Calculated properties

BiCaFO2(001) surface in P21/m, monoclinic, Bi-terminated, with O beneath, from the bulk band edges by r2SCAN meta-GGA => ionisation energy 4.7 eV
O2Pd(110) surface in Pnnm, orthorhombic, O-terminated, with O and 2 Pd beneath, from the bulk band edges by r2SCAN meta-GGA => ionisation energy 7.8 eV
CuFSeSr(102) surface in P4/nmm, tetragonal, CuF-terminated, with SrSe beneath, from the bulk band edges by r2SCAN meta-GGA => ionisation energy 3.7 eV
C3N6Sc2(01-12) surface in R-3c, rhombohedral, N-terminated, with C beneath, from the bulk band edges by r2SCAN meta-GGA => ionisation energy 7.0 eV
GaTi2V2Se8 in Imm2, (011) surface, ending in Ti over 3 Se, from the bulk band edges by r2SCAN meta-GGA => ionisation energy 4.1 eV
zinc-blende GeSi(100) surface in F-43m, cubic, Si-terminated, with Ge beneath, from the bulk band edges by r2SCAN meta-GGA => ionisation energy 5.0 eV
CdCuO4V(010) surface in Cmcm, orthorhombic, terminated by 2 O, with Cu beneath, from the bulk band edges by r2SCAN meta-GGA => ionisation energy 5.6 eV
O9S2W(100) surface in P21/c, monoclinic, O-terminated, with O beneath, from the bulk band edges by HSE06 hybrid DFT => ionisation energy 10.3 eV
Cd4Se5Zn(01-120) surface in R3m, rhombohedral, Cd4Se5Zn-terminated, with Cd4Se5Zn beneath, from the bulk band edges by HSE06 hybrid DFT => ionisation energy 6.2 eV
O6PSrV(100) surface in P21/c, monoclinic, O-terminated, with O and VP beneath, from the bulk band edges by r2SCAN meta-GGA => ionisation energy 8.6 eV
stannite-type Cu2GeHgS4(110) surface, terminated by half a plane of Cu, with S beneath, from the bulk band edges by r2SCAN meta-GGA => ionisation energy 5.5 eV
O7Sc2Zr2(001) surface in C2/m, monoclinic, terminated by half a plane of Sc, with 2 O beneath, from the bulk band edges by r2SCAN meta-GGA => ionisation energy 6.7 eV